Computed values

With HSE06 at r2SCAN's lattice, we obtain for Mg on Zr's site in monoclinic ZrO2 in P21/c (charge 0, C1 symmetry) a ⟨d(Mg–O)⟩ over 4 O neighbors of the defect Mg of 2.079 angstrom and a length of the defect's O-O bond of 1.459 angstrom.